Computed values

transition-state theory on optB88-vdW//r²SCAN+rVV10 run on amorphous Si3N4 film surface with NH2 and NH site densities of 4.3 and 4.3 nm⁻², respectively, tetrakis(dimethylamido)titanium adsorbed on a full inhibitor layer of acetic acid (bound by AcOH + NH2* → C2H3O2* + NH3; 4.3 per nm²), less one molecule per cell,, surface cell area 1.16 nm² (remark: not checked against measurements; one patch of a glass that a learned potential made; the slab has a lower form; with estimated vibrations) finished: Arrhenius activation energy of molecular desorption (250 °C) = 0.97 eV, log10 of the rate constant of molecular desorption in s⁻¹ (150 °C) = 7.3, log10 of the rate constant of molecular desorption in s⁻¹ (250 °C) = 9.5, log10 of the rate constant of molecular desorption in s⁻¹ (350 °C) = 11.0
transition-state theory on HSE06-D3(BJ)//r²SCAN+rVV10 run on SiOCH, modeled as methylated amorphous SiO2 with 2.8 Si-CH3 and 1.4 OH per nm², bis(2,4-dimethylpentadienyl)ruthenium adsorbed, surface cell area 1.45 nm² (remark: not checked against measurements; one patch of a glass that a learned potential made; the slab may have a lower form) finished: Arrhenius activation energy of molecular desorption (250 °C) = 0.88 eV, log10 of the rate constant of molecular desorption in s⁻¹ (150 °C) = 7.5, log10 of the rate constant of molecular desorption in s⁻¹ (250 °C) = 9.6, log10 of the rate constant of molecular desorption in s⁻¹ (350 °C) = 10.9, log10 of the rate constant of molecular desorption in s⁻¹ (450 °C) = 11.9
transition-state theory on r²SCAN+rVV10 run on Ru(0001), with a quarter layer of O in hcp hollows (2×2), (dimethylamino)trimethylsilane adsorbed, 1.01 nm² cell (remark: not checked against measurements) finished: Arrhenius activation energy of molecular desorption (250 °C) = 1.14 eV, log10 of the prefactor of molecular desorption in s⁻¹ (250 °C) = 18.6, log10 of the rate constant of molecular desorption in s⁻¹ (150 °C) = 5.0, log10 of the rate constant of molecular desorption in s⁻¹ (250 °C) = 7.7, log10 of the rate constant of molecular desorption in s⁻¹ (350 °C) = 9.4, log10 of the rate constant of molecular desorption in s⁻¹ (450 °C) = 10.6
transition-state theory on HSE06-D3(BJ)//r²SCAN+rVV10 run on amorphous Al2O3 with 7.2×10¹⁴ OH/cm², MoO2Cl2 adsorbed on a full inhibitor layer of butylamine (bound by BuNH2 + OH* → C4H10N* + H2O; 3.6 per nm²), less one molecule per cell,, surface cell area 1.11 nm² (remark: not checked against measurements; one patch of a glass that a learned potential made; the slab has a lower form; with estimated vibrations) finished: Arrhenius activation energy of molecular desorption (400 °C) = 1.33 eV, log10 of the rate constant of molecular desorption in s⁻¹ (250 °C) = 5.1, log10 of the rate constant of molecular desorption in s⁻¹ (400 °C) = 8.0, log10 of the rate constant of molecular desorption in s⁻¹ (550 °C) = 9.8